Simulation summary

Calculations on the reaction Ru(EtCp)* + H2 → RuH* + EtCpH on non-crystalline Ta2O5 with 4.7 OH groups per square nanometre and Ru(EtCp) grafted onto O by reaction of 1,1′-diethylruthenocene with a surface O-H group (EtCpH eliminated) (1.27 nm² cell) with optB88-vdW//r2SCAN+rVV10 (remark: not checked against measurements; one patch of a glass that a learned potential made; the slab has a lower form) yield a ΔE_rxn (separated reactants → separated products, surface annealed) of 4.08 eV.
Calculations on F_O in amorphous In-Zn oxide (In:Zn = 1:2) (at an O site originally bonded to Zn at 1.92 Å, Zn at 1.99 Å, Zn at 2.08 Å, In at 2.10 Å) with HSE06 (remark: a learned potential made the glass; not checked against measurements; one site in one model; a lower form of another sort isn't counted) yield an energy change on filling the oxygen vacancy from ½F2 (charge 0 before and +1 after, Fermi level at the conduction band edge, negative if favourable) of -3.63 eV and an energy change on filling the oxygen vacancy from ½F2 (charge +2 before and +1 after, Fermi level at the conduction band edge, negative if favourable) of -3.31 eV.
With DD-r2SCAN, we obtain for interstitial O in monoclinic HfO2 (space group P21/c) (net spin 0 μB at charge 0 and 1 μB at charge -1) (remark: one charge is never the lowest (negative U)) an acceptor ionization energy (0/−) of 3.20 eV and an acceptor level (0/−) below Ec of 3.38 eV.
With detailed balance with unit sticking on r2SCAN+rVV10//rev-vdW-DF2, we obtain for Si2H6 adsorbed on the (111) facet of CoSi2 with Si as the terminating layer (remark: the same calculation in rev-vdW-DF2 missed its lab check on binding energies; an adsorbed state has a lower form, perhaps behind a barrier) a log₁₀ of the desorption rate coefficient in s⁻¹ at 200 °C of 12.0, a log₁₀ of the desorption rate coefficient in s⁻¹ at 300 °C of 12.4 and a log₁₀ of the desorption rate coefficient in s⁻¹ at 400 °C of 12.7.